GaAg2Ba8 [Cm] | r2SCAN | silver electric field gradient (V_zz): -6.23 ×10²¹ V/m² | asymmetry parameter of the electric field gradient at Ag: 0.43 | gallium electric field gradient (V_zz): 3.94 ×10²¹ V/m² | asymmetry parameter of the electric field gradient at Ga: 0.16 | unsigned quadrupole coupling constant (QCC) of Ga: 16.3 MHz | highest nuclear quadrupole resonance frequency of gallium: 8.18 MHz
IrNi3Mg2Si4 [P-4m2], 193Ir Mössbauer resonance | r2SCAN | quadrupolar splitting for Ir: 1.30 mm/s | iridium electric field gradient (V_zz): 8.44 ×10²¹ V/m² | asymmetry parameter of the electric field gradient at Ir: 0.00
In2(BF4)F [Cm] | r2SCAN+rVV10 shifted to the HSE06 gap | index of refraction n for 589 nm light: 2.31
HfMnPt2 [P4/mmm] | r2SCAN | hafnium electric field gradient (V_zz): 5.76 ×10²¹ V/m² | unsigned quadrupole coupling constant (QCC) of Hf: 470 MHz | highest nuclear quadrupole resonance frequency of hafnium: 101 MHz
AgSr2F6 [P-1] | r2SCAN | electron mass 11° off the [110] direction: 12 m₀
GaCoFeTi [F-43m] | HSE06+SOC | thermopower of the undoped material at 600 K assuming DOS-proportional scattering: 821 μV K⁻¹ | thermopower of the undoped material at 900 K assuming DOS-proportional scattering: 560 μV K⁻¹
AlIr2LaCa [Imm2], 193Ir Mössbauer resonance | r2SCAN | quadrupolar splitting for Ir: -6.29 mm/s | iridium electric field gradient (V_zz): -38.9 ×10²¹ V/m² | asymmetry parameter of the electric field gradient at Ir: 0.56
alpha-zinc pyrovanadate, Mn substitutional on Zn, in the growth that favours it most | r2SCAN with HSE06 band edges | formation energy (charge 0, Fermi level at VBM): 0.01 eV
UK2Rb3O6 [C2/m] | r2SCAN | mean atomic volume: 19.5 Å3/atom
Ga2Ir2MgCa [P-3m1], 193Ir Mössbauer resonance | r2SCAN | quadrupolar splitting for Ir: 0.06 mm/s | iridium electric field gradient (V_zz): 0.38 ×10²¹ V/m² | asymmetry parameter of the electric field gradient at Ir: 0.00
NiFeScGe2 [I-4m2] | r2SCAN+SOC | μ_orb of Fe (spins ∥ c): 0.047 μB | orbital moment μ_L of Fe with magnetisation parallel to [110]: 0.067 μB
Ca2MgO3 [P-3m1], neutral Mg vacancy, Mg-rich | r2SCAN (remark: ends as Ca on Mg's site beside a vacancy of Ca) | energy of formation: 7.98 eV
PbI2 on MgAl2Se4 | HSE06 with a spin-orbit shift | calculated band gap of MgAl2Se4: 2.101 eV | calculated band gap of PbI2: 2.450 eV
ordered Cd0.8Zn0.2Se [R3m], Cd self-interstitial, in the growth that favours it most | r2SCAN+rVV10 with HSE06 band edges (remark: further charges may be stable) | ΔH_f (E_F = E_VBM + E_g/2): 0.35 eV
Mn6Bi4O19 [I23] | HSE06 | size of the largest magnetic moment inside any manganese atomic sphere: 2.74 μB | size of the largest magnetic moment inside any oxygen atomic sphere: 0.25 μB
CuS3O9 [Cc] | r2SCAN | rms displacement of O along the a axis at 298 K: 0.160 angstrom | rms displacement of O along the b axis at 298 K: 0.157 angstrom | root mean square atomic displacement (O, ∥ c, 298 K): 0.149 angstrom
Pb4BaK2 [C2/c] | r2SCAN | asymmetry parameter of the electric field gradient at Ba: 0.18
Mg4IrPd3 [P4/mmm], 193Ir Mössbauer spectrum | r2SCAN | quadrupolar splitting for Ir: 1.21 mm/s | iridium electric field gradient (V_zz): 7.81 ×10²¹ V/m² | asymmetry parameter of the electric field gradient at Ir: 0.00
Al3CuIr2Zr3 [P-62m] | r2SCAN | unsigned quadrupole coupling constant (QCC) of Ir: 874 MHz | highest nuclear quadrupole resonance frequency of iridium: 437 MHz
V10SrO15 [Cmce] | r2SCAN | Weiss temperature: -284 K
In4Cu3Sr8N5 [Immm] | r2SCAN+SOC (remark: The undoped crystal's own electrons and holes change the coefficient by 10 μV/K or more up to 10²⁰ per cm³ at 300 K, up to 10²¹ at 600 K and up to 10²¹ at 900 K, and the second set's often at heavier doping and lower temperature too. Those values, of which some even have their sign reversed, hang on the overlap, and on giving electrons and holes the same relaxation time. r2SCAN can close a real gap) | thermopower of the undoped material at 900 K assuming DOS-proportional scattering: -28 μV K⁻¹
Pd9Nb2Y [P4/mmm] | r2SCAN+SOC | magnetic anisotropy energy density: 0.17 MJ/m³ | anisotropy energy E_ani: 0.10 meV per magnetic atom
IrCo2Hf [P4/mmm] | r2SCAN+SOC | μ_orb of Co (spins ∥ c): 0.054 μB
Lu2Si2O7 [C2/m], Mg on Lu's site, in the growth that favours it most | r2SCAN with HSE06 band edges (remark: further charges may be stable) | ΔH_f (E_F = E_VBM + E_g/2): 0.11 eV